| compound | space group | case | functional | vacuum work function [eV] | experiment |
|---|---|---|---|---|---|
| tetragonal CeNi2SiGe | I4mm | (100) facet, 6.1 Å film | GGA-PBE | 3.8 | - |
| tetragonal NbTiO4 | I-4m2 | (100) facet, 7.8 Å film | GGA-PBE | 3.8 | - |
| MoNiSi | - | (110)-oriented film, about 10 Å thick (on the ordered crystal's own axes), with V for the outermost Mo | GGA-PBE | 4.6 | - |
| ZrV2CN2 | P3m1 | (11-20) surface, 7.6 Å film | GGA-PBEsol | 3.5 | - |
| YPtSb | F-43m | (110) surface, 13.8 Å film | r2SCAN meta-GGA | 3.6 | - |
| rutile VO2 | P42/mnm | (100) facet, 9.1 Å film | GGA-PBE | 5.7 | VO2 (P21/c): work function 4.81 eV |
| orthorhombic TiW2 | Fmmm | (001) facet, 20.0 Å film | GGA-PBE | 5.2 | - |
| WC-type MoC | - | (11-20) facet, 10.1 Å film | GGA-PBE | 4.2 | MoC (phase not stated): work function 3.8 eV |
| orthorhombic PdAu2 | Cmcm | (001) facet, 8.2 Å film | DFT-LDA | 5.5 | - |
| monoclinic ZrSnSe4 | P2/m | nanosheet, 2 layers | DFT-LDA | 6.1 | - |
| B2 AlPd | Pm-3m | (110) facet, 10.8 Å film | GGA-PBEsol | 4.8 | - |
| orthorhombic HfWO4 | Cmmm | (010) facet, 14.0 Å film | r2SCAN meta-GGA | 3.6 | - |